cubic Rb2SiF6 (Fm-3m) | DFT (PBEsol) | calculated band gap 7.25 eV
ordered AlP₀.₂₅As₀.₇₅ (No. 8) | DFT (PBEsol) | shortest distance from As to its first shell of neighbours 2.438 Å | longest distance from As to its first shell of neighbours 2.467 Å
Al5 In1 (No. 12) | DFT (PBEsol) | density 3.873 g/cm³ | mean distance to the nearest neighbour 2.834 Å | lattice constant b 2.968 Å | lattice constant c 6.069 Å | β of the conventional cell 104.4 ° | mean distance from the In site to its 12 nearest neighbours 3.003 Å
VZn2Al (P4/mmm), -3% biaxial strain in the (100) plane | DFT (PBE) | lowest optical phonon at the zone centre (negative if imaginary) 172.0 cm⁻¹